With PET-OMAD-S (machine-learned potential), we obtain for ordered W₀.₂₅Mo₀.₇₅C (Pmn2₁, No. 31) a minimum optical phonon frequency ω_min at the Γ point (imaginary modes negative) of 127.2 cm-1.
With r2SCAN+rVV10, we obtain for InSbTe₂ (P2₁/m, No. 11) a minimum optical phonon frequency ω_min at the Γ point (imaginary modes negative) of 14.68 cm-1.
Calculations on ordered In₀.₄Al₀.₆Sb (Imm2, No. 44) with PET-MAD-S 1.6 (machine-learned potential) yield a minimum optical phonon frequency ω_min at the Γ point (imaginary modes negative) of 40.47 cm-1.
Calculations on Co₂VMg (P4/mmm, No. 123) with DFT (PBEsol) yield a minimum optical phonon frequency ω_min at the Γ point (imaginary modes negative) of 161.3 cm-1.
Calculations on HfCuNS (R3̄m, No. 166) with PET-OMat-S (machine-learned potential) yield a minimum optical phonon frequency ω_min at the Γ point (imaginary modes negative) of 71.79 cm-1.
Calculations on Zn₃FeSc₄ (P4/mmm, No. 123) with MACE-MPA-0 (machine-learned potential) yield a minimum optical phonon frequency ω_min at the Γ point (imaginary modes negative) of 67.11 cm-1.
With PET-OMat-S (machine-learned potential), we obtain for Zn₂Mg₂BaGe₂ (R3̄m, No. 166) a minimum optical phonon frequency ω_min at the Γ point (imaginary modes negative) of 54.00 cm-1.
Calculations on Cu₂SiSeTe₂ (Cmc2₁, No. 36) with DFT (PBEsol) yield a minimum optical phonon frequency ω_min at the Γ point (imaginary modes negative) of 39.84 cm-1.
Calculations on InPd₆La₂ (P3̄m1, No. 164) with PET-MAD-S 1.6 (machine-learned potential) yield a minimum optical phonon frequency ω_min at the Γ point (imaginary modes negative) of 68.74 cm-1.
Calculations on Zr4Ru (I4/m) with DFT (PBEsol) yield a minimum optical phonon frequency ω_min at the Γ point (imaginary modes negative) of 91.60 cm-1.
Calculations on YNi2In (R-3m) with MACE-MPA-0 (machine-learned potential) yield a minimum optical phonon frequency ω_min at the Γ point (imaginary modes negative) of 85.54 cm-1.
With DFT (PBEsol), we obtain for Sn₂Ti₆O (Fm3̄m, No. 225) a minimum optical phonon frequency ω_min at the Γ point (imaginary modes negative) of 94.71 cm-1.
With MACE-MPA-0 (machine-learned potential), we obtain for NbBiO₄ (I4₁/a, No. 88) a minimum optical phonon frequency ω_min at the Γ point (imaginary modes negative) of 65.34 cm-1.
Calculations on Al₃CoTa₂ (P6₃/mmc, No. 194) with DFT (PBEsol) yield a minimum optical phonon frequency ω_min at the Γ point (imaginary modes negative) of 67.17 cm-1.
Calculations on CoTeI (C2/m, No. 12) with LDA+U yield a minimum optical phonon frequency ω_min at the Γ point (imaginary modes negative) of 77.90 cm-1.
With DFT (PBEsol), we obtain for In₆Zr₅Hf (Immm, No. 71) a minimum optical phonon frequency ω_min at the Γ point (imaginary modes negative) of 58.34 cm-1.
With EAM (force field), we obtain for ZrTa2Al4 (I4/mmm) a minimum optical phonon frequency ω_min at the Γ point (imaginary modes negative) of 57.05 cm-1.
With PET-OMat-S (machine-learned potential), we obtain for CuCo₂Ti₂ (P4/mbm, No. 127) a minimum optical phonon frequency ω_min at the Γ point (imaginary modes negative) of 58.61 cm-1.
Calculations on Pd₈Ir (I4/mmm, No. 139) with SevenNet-0 (machine-learned potential) yield a minimum optical phonon frequency ω_min at the Γ point (imaginary modes negative) of 77.68 cm-1.
With DFT (PBEsol), we obtain for Zr₄N₅ (C2/m, No. 12) a minimum optical phonon frequency ω_min at the Γ point (imaginary modes negative) of 128.7 cm-1.
Calculations on Ga₂Au₃Pd₃ (P6̄2m, No. 189) with DFT (PBEsol) yield a minimum optical phonon frequency ω_min at the Γ point (imaginary modes negative) of 46.62 cm-1.
With SevenNet-0 (machine-learned potential), we obtain for YAuSi (P-6m2) a minimum optical phonon frequency ω_min at the Γ point (imaginary modes negative) of 62.92 cm-1.
Calculations on Ca2Cu3Ge (P63/mmc) with PET-MAD-S 1.6 (machine-learned potential) yield a minimum optical phonon frequency ω_min at the Γ point (imaginary modes negative) of 88.34 cm-1.
With DFT (PBEsol), we obtain for Rh₃Ti₂ (I4/mmm, No. 139) a minimum optical phonon frequency ω_min at the Γ point (imaginary modes negative) of 94.22 cm-1.